First-principles data

We ran HSE06 hybrid DFT on nitrogen at an interstitial site (N_i) in cubic diamond (carbon) (global-minimum configuration found for each charge state) and found that its min eig(P_ij), elastic dipole tensor, q = -1, E_F − E_VBM = 0 (positive for expansion) is 8.6 eV, its intermediate principal value of the elastic dipole tensor (positive = expansive) for charge state -1, Fermi level at the VBM is 13.4 eV and its maximum eigenvalue of the elastic dipole tensor P_ij for q = -1 and E_F = E_VBM (positive = expansive) is 64.8 eV. We ran DD-r²SCAN on beryllium on the aluminum site (Be_Al) in α-alumina [R-3c] (global-minimum configuration found for each charge state) (remark: the supercell may bias an open shell's anisotropy; not checked against measurements) and found that its lowest eigenvalue of the elastic dipole tensor in charge state 0 (positive for lattice expansion) is -2.2 eV, its middle principal value of the elastic dipole tensor P_ij at q = 0 (positive = expands the crystal) is -1.4 eV and its largest principal value of the elastic dipole tensor in charge state 0 (positive for lattice expansion) is 6.1 eV. We ran HSE06 hybrid DFT on fluorine at an interstitial site (F_i) in ferroelectric orthorhombic hafnium oxide (in the energetically most favorable arrangement on its migration route) (remark: not checked against measurements) and found that its min eig(P_ij), elastic dipole tensor, q = -1, E_F − E_VBM = 0 (positive for expansion) is 2.9 eV, its intermediate principal value of the elastic dipole tensor (positive = expansive) for charge state -1, Fermi level at the VBM is 7.1 eV and its maximum eigenvalue of the elastic dipole tensor P_ij for q = -1 and E_F = E_VBM (positive = expansive) is 16.5 eV. When interstitial H in rutile SnO2 [P42/mnm] (in the lowest form on its migration path) is calculated with HSE06 hybrid DFT (remark: not checked against measurements), the min eig(P_ij), elastic dipole tensor, q = +1, E_F − E_VBM = 0 (positive for expansion) is -2.7 eV, the intermediate principal value of the elastic dipole tensor (positive = expansive) for charge state +1, Fermi level at the VBM is 2.9 eV and the maximum eigenvalue of the elastic dipole tensor P_ij for q = +1 and E_F = E_VBM (positive = expansive) is 8.0 eV. When the hydrogen-vacancy pair (H_i–V_Ga) in wurtzite gallium nitride [P6_3mc] (global-minimum configuration found for each charge state) is calculated with DD-r²SCAN (remark: the spin is unsure; not checked against measurements), the lowest eigenvalue of the elastic dipole tensor in charge state 0 (positive for lattice expansion) is 3.5 eV, the middle principal value of the elastic dipole tensor P_ij at q = 0 (positive = expands the crystal) is 3.8 eV and the largest principal value of the elastic dipole tensor in charge state 0 (positive for lattice expansion) is 4.4 eV. We ran RPBE on rhodium on the tantalum site (Rh_Ta) in WC-type tantalum nitride (remark: not checked against measurements) and found that its minimum principal component of the elastic dipole tensor (positive = expansive) is -0.5 eV, its P_2, elastic dipole tensor eigenvalue with P_1 ≤ P_2 ≤ P_3 (positive for expansion) is 2.3 eV and its largest principal value of the elastic dipole tensor (positive for lattice expansion) is 2.3 eV. When Mg on Al's site next to interstitial H in wurtzite AlN [P63mc] (in its lowest form at each charge) is calculated with DD-r²SCAN (remark: not checked against measurements), the min eig(P_ij), elastic dipole tensor, q = +1, E_F − E_VBM = 0 (positive for expansion) is 6.7 eV, the intermediate principal value of the elastic dipole tensor (positive = expansive) for charge state +1, Fermi level at the VBM is 10.7 eV and the maximum eigenvalue of the elastic dipole tensor P_ij for q = +1 and E_F = E_VBM (positive = expansive) is 13.0 eV. When the hydrogen-vacancy pair (H_i–V_O) in disilicon dinitride oxide [Cmc2_1] (global-minimum configuration found for each charge state) is calculated with HSE06 hybrid DFT (remark: not checked against measurements), the min eig(P_ij), elastic dipole tensor, q = -1, E_F − E_VBM = 0 (positive for expansion) is -11.6 eV, the intermediate principal value of the elastic dipole tensor (positive = expansive) for charge state -1, Fermi level at the VBM is -2.4 eV and the maximum eigenvalue of the elastic dipole tensor P_ij for q = -1 and E_F = E_VBM (positive = expansive) is 1.0 eV. We ran HSE06 hybrid DFT on the titanium-nitrogen pair (Ti_Ga–N_O) in monoclinic gallium oxide (global-minimum configuration found for each charge state) (remark: the pair may not be bound; the supercell may bias an open shell's anisotropy; not checked against measurements) and found that its min eig(P_ij), elastic dipole tensor, q = +1, E_F − E_VBM = 0 (positive for expansion) is 1.6 eV, its intermediate principal value of the elastic dipole tensor (positive = expansive) for charge state +1, Fermi level at the VBM is 4.7 eV and its maximum eigenvalue of the elastic dipole tensor P_ij for q = +1 and E_F = E_VBM (positive = expansive) is 4.8 eV. When the hydrogen-vacancy pair (H_i–V_As) in zinc-blende gallium arsenide (global-minimum configuration found for each charge state) is calculated with r2SCAN meta-GGA, the min eig(P_ij), elastic dipole tensor, q = +2, E_F − E_VBM = 0 (positive for expansion) is 4.7 eV, the intermediate principal value of the elastic dipole tensor (positive = expansive) for charge state +2, Fermi level at the VBM is 5.9 eV and the maximum eigenvalue of the elastic dipole tensor P_ij for q = +2 and E_F = E_VBM (positive = expansive) is 5.9 eV. We ran DD-r²SCAN on germanium on the silicon site (Ge_Si) in 4H-silicon carbide [P6_3mc] (global-minimum configuration found for each charge state) (remark: not checked against measurements) and found that its lowest eigenvalue of the elastic dipole tensor in charge state 0 (positive for lattice expansion) is 4.2 eV, its middle principal value of the elastic dipole tensor P_ij at q = 0 (positive = expands the crystal) is 4.3 eV and its largest principal value of the elastic dipole tensor in charge state 0 (positive for lattice expansion) is 4.3 eV. We ran HSE06 hybrid DFT on a native oxygen interstitial (O_i) in ordered Hf0.5Zr0.5O2 [Pc] (ordered alloy, lowest-energy configuration for each charge state) (remark: not checked against measurements) and found that its lowest eigenvalue of the elastic dipole tensor in charge state 0 (positive for lattice expansion) is 1.1 eV, its middle principal value of the elastic dipole tensor P_ij at q = 0 (positive = expands the crystal) is 9.2 eV and its largest principal value of the elastic dipole tensor in charge state 0 (positive for lattice expansion) is 15.8 eV. When nickel on the lanthanum site (Ni_La) in A-lanthanum oxide (global-minimum configuration found for each charge state) is calculated with DD-r²SCAN (remark: the supercell may bias an open shell's anisotropy; not checked against measurements), the min eig(P_ij), elastic dipole tensor, q = -2, E_F − E_VBM = 0 (positive for expansion) is -0.9 eV, the intermediate principal value of the elastic dipole tensor (positive = expansive) for charge state -2, Fermi level at the VBM is 6.1 eV and the maximum eigenvalue of the elastic dipole tensor P_ij for q = -2 and E_F = E_VBM (positive = expansive) is 7.1 eV. We ran r2SCAN meta-GGA on Sn on Hf's site in HfSiO4 [I41/amd] (in its lowest form at each charge) (remark: not checked against measurements) and found that its lowest eigenvalue of the elastic dipole tensor in charge state 0 (positive for lattice expansion) is -2.2 eV, its middle principal value of the elastic dipole tensor P_ij at q = 0 (positive = expands the crystal) is -2.2 eV and its largest principal value of the elastic dipole tensor in charge state 0 (positive for lattice expansion) is 0.9 eV. When the hydrogen-vacancy pair (H_i–V_B) in zinc-blende boron nitride (global-minimum configuration found for each charge state) is calculated with HSE06 hybrid DFT (remark: not checked against measurements), the min eig(P_ij), elastic dipole tensor, q = -2, E_F − E_VBM = 0 (positive for expansion) is 3.3 eV, the intermediate principal value of the elastic dipole tensor (positive = expansive) for charge state -2, Fermi level at the VBM is 9.3 eV and the maximum eigenvalue of the elastic dipole tensor P_ij for q = -2 and E_F = E_VBM (positive = expansive) is 9.3 eV. We ran DD-r²SCAN on the oxygen-silicon pair (O_i–Si_Zr) in monoclinic zirconia [P2_1/c] (global-minimum configuration found for each charge state) (remark: not checked against measurements) and found that its lowest eigenvalue of the elastic dipole tensor in charge state 0 (positive for lattice expansion) is -8.9 eV, its middle principal value of the elastic dipole tensor P_ij at q = 0 (positive = expands the crystal) is -0.2 eV and its largest principal value of the elastic dipole tensor in charge state 0 (positive for lattice expansion) is 5.1 eV. We ran r2SCAN meta-GGA on Hg on In's site in bixbyite In2O3 [Ia-3] (in its lowest form at each charge) (remark: not checked against measurements) and found that its min eig(P_ij), elastic dipole tensor, q = +1, E_F − E_VBM = 0 (positive for expansion) is -0.5 eV, its intermediate principal value of the elastic dipole tensor (positive = expansive) for charge state +1, Fermi level at the VBM is 4.6 eV and its maximum eigenvalue of the elastic dipole tensor P_ij for q = +1 and E_F = E_VBM (positive = expansive) is 8.2 eV. We ran r2SCAN meta-GGA on a vacancy of N in β-Si3N4 [P63/m] (in its lowest form at each charge) (remark: not checked against measurements) and found that its min eig(P_ij), elastic dipole tensor, q = -1, E_F − E_VBM = 0 (positive for expansion) is -17.0 eV, its intermediate principal value of the elastic dipole tensor (positive = expansive) for charge state -1, Fermi level at the VBM is -6.3 eV and its maximum eigenvalue of the elastic dipole tensor P_ij for q = -1 and E_F = E_VBM (positive = expansive) is 12.6 eV. We ran DFT (PBEsol) on the vacancy-rhenium pair (V_Co–Re_Co) in CaF2-type cobalt disilicide (in the energetically most favorable arrangement on its migration route) (remark: not checked against measurements) and found that its minimum principal component of the elastic dipole tensor (positive = expansive) is -1.8 eV, its P_2, elastic dipole tensor eigenvalue with P_1 ≤ P_2 ≤ P_3 (positive for expansion) is 4.2 eV and its largest principal value of the elastic dipole tensor (positive for lattice expansion) is 7.8 eV. We ran HSE06 hybrid DFT on arsenic on the silicon site (As_Si) in alpha-quartz silica [P3_221] (global-minimum configuration found for each charge state) (remark: not checked against measurements) and found that its min eig(P_ij), elastic dipole tensor, q = +1, E_F − E_VBM = 0 (positive for expansion) is -2.7 eV, its intermediate principal value of the elastic dipole tensor (positive = expansive) for charge state +1, Fermi level at the VBM is -1.8 eV and its maximum eigenvalue of the elastic dipole tensor P_ij for q = +1 and E_F = E_VBM (positive = expansive) is -1.1 eV. When a vacancy of O in rutile GeO2 [P42/mnm] (in its lowest form at each charge) is calculated with HSE06 hybrid DFT (remark: not checked against measurements), the min eig(P_ij), elastic dipole tensor, q = +2, E_F − E_VBM = 0 (positive for expansion) is -4.6 eV, the intermediate principal value of the elastic dipole tensor (positive = expansive) for charge state +2, Fermi level at the VBM is 7.5 eV and the maximum eigenvalue of the elastic dipole tensor P_ij for q = +2 and E_F = E_VBM (positive = expansive) is 14.8 eV. When the vacancy-niobium pair (V_Co–Nb_Co) in α-cobalt (in the energetically most favorable arrangement on its migration route) is calculated with DFT (PBEsol) (remark: a rival form or path lies close; the same calculation in RPBE missed its lab check), the minimum principal component of the elastic dipole tensor (positive = expansive) is -1.5 eV, the P_2, elastic dipole tensor eigenvalue with P_1 ≤ P_2 ≤ P_3 (positive for expansion) is 1.1 eV and the largest principal value of the elastic dipole tensor (positive for lattice expansion) is 5.4 eV. We ran DD-r²SCAN on the hydrogen-oxygen pair (H_i–O_As) in zinc-blende aluminum arsenide (global-minimum configuration found for each charge state) (remark: not checked against measurements) and found that its min eig(P_ij), elastic dipole tensor, q = +2, E_F − E_VBM = 0 (positive for expansion) is -4.6 eV, its intermediate principal value of the elastic dipole tensor (positive = expansive) for charge state +2, Fermi level at the VBM is 4.0 eV and its maximum eigenvalue of the elastic dipole tensor P_ij for q = +2 and E_F = E_VBM (positive = expansive) is 5.3 eV. We ran HSE06 hybrid DFT on the vacancy-vacancy pair (V_O–V_O) in zirconium silicate [I4_1/amd] (global-minimum configuration found for each charge state) (remark: the supercell may bias an open shell's anisotropy; not checked against measurements) and found that its min eig(P_ij), elastic dipole tensor, q = +1, E_F − E_VBM = 0 (positive for expansion) is -9.3 eV, its intermediate principal value of the elastic dipole tensor (positive = expansive) for charge state +1, Fermi level at the VBM is -5.2 eV and its maximum eigenvalue of the elastic dipole tensor P_ij for q = +1 and E_F = E_VBM (positive = expansive) is 0.6 eV. When Cu on W's site next to a vacancy of W in W [Im-3m] (in the lowest form on its migration path) is calculated with r2SCAN meta-GGA (remark: the same calculation in PBEsol missed its lab check), the minimum principal component of the elastic dipole tensor (positive = expansive) is -18.0 eV, the P_2, elastic dipole tensor eigenvalue with P_1 ≤ P_2 ≤ P_3 (positive for expansion) is -16.5 eV and the largest principal value of the elastic dipole tensor (positive for lattice expansion) is -16.5 eV. We ran HSE06 hybrid DFT on a native oxygen interstitial (O_i) in IGZO [P2/m] (cation-ordered phase, lowest-total-energy configuration at each defect charge) (remark: not checked against measurements) and found that its lowest eigenvalue of the elastic dipole tensor in charge state 0 (positive for lattice expansion) is 6.9 eV, its middle principal value of the elastic dipole tensor P_ij at q = 0 (positive = expands the crystal) is 7.7 eV and its largest principal value of the elastic dipole tensor in charge state 0 (positive for lattice expansion) is 17.4 eV. We ran HSE06 hybrid DFT on Ni on Si's site in diamond cubic Si [Fd-3m] (in its lowest form at each charge) and found that its min eig(P_ij), elastic dipole tensor, q = +1, E_F − E_VBM = 0 (positive for expansion) is -7.3 eV, its intermediate principal value of the elastic dipole tensor (positive = expansive) for charge state +1, Fermi level at the VBM is -6.4 eV and its maximum eigenvalue of the elastic dipole tensor P_ij for q = +1 and E_F = E_VBM (positive = expansive) is 1.5 eV. When the hydrogen-hydrogen pair (H_i–H_i) in cuprous oxide [Pn-3m] (global-minimum configuration found for each charge state) is calculated with HSE06 hybrid DFT (remark: not checked against measurements), the lowest eigenvalue of the elastic dipole tensor in charge state 0 (positive for lattice expansion) is 8.7 eV, the middle principal value of the elastic dipole tensor P_ij at q = 0 (positive = expands the crystal) is 10.3 eV and the largest principal value of the elastic dipole tensor in charge state 0 (positive for lattice expansion) is 14.9 eV. We ran DFT (PBEsol) on the vacancy-oxygen pair (V_F–O_F) in α-calcium fluoride (in the energetically most favorable arrangement on its migration route) (remark: not checked against measurements) and found that its lowest eigenvalue of the elastic dipole tensor in charge state 0 (positive for lattice expansion) is -0.1 eV, its middle principal value of the elastic dipole tensor P_ij at q = 0 (positive = expands the crystal) is 0.9 eV and its largest principal value of the elastic dipole tensor in charge state 0 (positive for lattice expansion) is 1.1 eV. We ran DD-r²SCAN on the hydrogen-vacancy pair (H_i–V_Ga) in CuAu-I ordered In0.5Ga0.5As [P-4m2] (ordered alloy, lowest-energy configuration for each charge state) (remark: not checked against measurements) and found that its min eig(P_ij), elastic dipole tensor, q = -1, E_F − E_VBM = 0 (positive for expansion) is -4.2 eV, its intermediate principal value of the elastic dipole tensor (positive = expansive) for charge state -1, Fermi level at the VBM is -0.6 eV and its maximum eigenvalue of the elastic dipole tensor P_ij for q = -1 and E_F = E_VBM (positive = expansive) is -0.5 eV. We ran r2SCAN meta-GGA on interstitial P in zinc-blende GaP [F-43m] (in its lowest form at each charge) (remark: not checked against measurements) and found that its min eig(P_ij), elastic dipole tensor, q = +1, E_F − E_VBM = 0 (positive for expansion) is 7.1 eV, its intermediate principal value of the elastic dipole tensor (positive = expansive) for charge state +1, Fermi level at the VBM is 10.6 eV and its maximum eigenvalue of the elastic dipole tensor P_ij for q = +1 and E_F = E_VBM (positive = expansive) is 21.7 eV. When rhodium on the silicon site (Rh_Si) in zinc-blende Si0.5Ge0.5 [F-43m] (ordered alloy, lowest-energy configuration for each charge state) is calculated with r2SCAN meta-GGA (remark: the same atoms are lower as another defect; not checked against measurements), the lowest eigenvalue of the elastic dipole tensor in charge state 0 (positive for lattice expansion) is -3.7 eV, the middle principal value of the elastic dipole tensor P_ij at q = 0 (positive = expands the crystal) is -2.8 eV and the largest principal value of the elastic dipole tensor in charge state 0 (positive for lattice expansion) is 4.9 eV.